Simulation summary

## wurtzite Al₀.₆₇Sc₀.₃₃N doped with 8.33% La on the cation sites, (0001) film, biaxial strain ε = -3%, one quasi-random cation arrangement in an Al₂₈Sc₁₆La₄N₄₈ cell
r²SCAN+rVV10 results
effective CN of N: 3.6
d_mean(N), bond length: 1.948 Å

## Zn and Si co-doped wurtzite AlN (8.33% and 8.33% of cation sites, respectively), (0001) film, biaxial strain ε = +2%, one quasi-random cation arrangement in an Al₄₀Zn₄Si₄N₄₈ cell
r²SCAN+rVV10 results
effective CN of N: 3.8
d_mean(N), bond length: 1.896 Å

## AlN in the NaCl (B1) structure containing 8.33% magnesium and 8.33% hafnium on the metal sites, unstressed, disorder represented by a single Al₄₀Mg₄Hf₄N₄₈ quasirandom cell
r²SCAN+rVV10 results
effective CN of N: 5.9
d_mean(N), bond length: 2.051 Å

## zinc blende GaN with Ca on 4.17% of the cation sites and Ta on 2.08% of the cation sites, stress-free, one quasi-random Ga45Ca2TaN48 cell
r²SCAN+rVV10 results
effective CN of N: 3.9
d_mean(N), bond length: 1.952 Å

## layered hexagonal (held flat) Al0.75Sc0.25N with Y on 4.17% of the cation sites, stress-free, one quasi-random Al34Sc12Y2N48 cell
r²SCAN+rVV10 results
effective CN of N: 4.5
d_mean(N), bond length: 2.007 Å

## wurtzite Ga₀.₇₅Sc₀.₂₅N doped with 8.33% Lu on the cation sites, unstressed, disorder represented by a single Ga₃₂Sc₁₂Lu₄N₄₈ quasirandom cell
r²SCAN+rVV10 results
effective CN of N: 3.9
d_mean(N), bond length: 1.996 Å

## layered hexagonal (held flat) Al0.83Sc0.17N with La on 12.5% of the cation sites, stress-free, one quasi-random Al34Sc8La6N48 cell
r²SCAN+rVV10 results
effective CN of N: 4.0
d_mean(N), bond length: 2.002 Å

## Zn and Hf co-doped wurtzite AlN (8.33% and 8.33% of cation sites, respectively), (0001) film, biaxial strain ε = +3%, one quasi-random cation arrangement in an Al₄₀Zn₄Hf₄N₄₈ cell
r²SCAN+rVV10 results
effective CN of N: 3.9
d_mean(N), bond length: 1.938 Å